compound  symmetry  case  method  remark  calculated smallest direct gap [eV]  experimental value
Sr$_{2}$SBr$_{2}$  Ibam, orthorhombic  -  HSE06@PBE  -  4.039  -
Mg$_{2}$CdZnS$_{4}$  P4mm, tetragonal  -  RPBE+D3+U  -  1.490  -
LiNbO3-type MgSiO$_{3}$  -  -  PBE0@PBE  -  7.809  MgSiO3 (enstatite, Pbca): band gap = 8.8 eV (300 K, normal-incidence specular reflectance)
HfZr$_{2}$TiO$_{8}$  Pm, monoclinic  -1.5% biaxial strain in the (100) plane  PBE  -  3.124  -
GaAlN$_{2}$  Pmn2$_{1}$, orthorhombic  -  PBE+D3(BJ)  doubtful: the result may owe much to the strain of another method's geometry  3.070  -
YAlInN$_{3}$  P3m1, trigonal  -  GW (G0W0@PBE)  -  2.779  -
Bi$_{2}$VAsO$_{8}$  I$\bar{4}$, tetragonal  -  r2SCAN0  -  4.600  -
GaAlSb2  R3m  -3% biaxial strain in the (0001) plane, other dimensions held  HSE06@PBE  -  1.514  -
HfSi$_{5}$N$_{8}$  Pm, monoclinic  -  PBE0@PBE  -  5.071  -
MoSSe  P6$_{3}$mc, hexagonal  -  LDA (VWN)  -  1.593  -
BaAl$_{2}$SnO$_{6}$  R32, rhombohedral  at 7.5 GPa  HSE06@PBE  -  1.711  -
K$_{2}$HgSiSe$_{4}$  I$\bar{4}$, tetragonal  -  HSE06@PBE  -  2.263  -
2H-AgCoO2  P63/mmc  +2.25% biaxial strain in the (0001) plane, other dimensions held  r2SCAN  -  1.332  -
K2TaNbO6  R3m  -0.75% biaxial strain in the (0001) plane  r2SCAN  -  2.492  -
In$_{2}$Al$_{2}$AsSb$_{3}$  Pmm2, orthorhombic  -  PBE  doubtful: the gap is so narrow that the bands may be crossed or inverted  0.097  -
MoTe$_{2}$  -  atomically thin sheet  r2SCAN  -  1.126  -
MgHgS$_{2}$  R3m, rhombohedral  -2.4% biaxial strain in the (0001) plane  HSE06@PBE  -  1.762  -
GeSi$_{2}$O$_{6}$  C222, orthorhombic  -2.25% uniaxial strain along [001]  HSE06@PBE  -  6.662  -
PbSi7C8  P3m1  -  GFN1-xTB (tight binding)  -  2.535  -
BeCd$_{3}$S$_{2}$Se$_{2}$  P3m1, trigonal  -  HSE06@PBE  -  1.811  -
rock-salt CaO  Fm$\bar{3}$m, cubic  at 9 GPa  HSE06@PBE  -  5.987  CaO (NaCl type, Fm-3m) at ambient pressure: smallest direct gap = 6.88 eV (single crystal, 2 K, direct gap at X point)
CdZnV2O7  C2  -  r2SCANh  -  3.698  -
SnPbBr$_{4}$  P2/m, monoclinic  -  GW (G0W0@LDA)  -  3.249  -
Sn$_{2}$SSe  -  atomically thin sheet  PBE0@PBE  -  1.988  -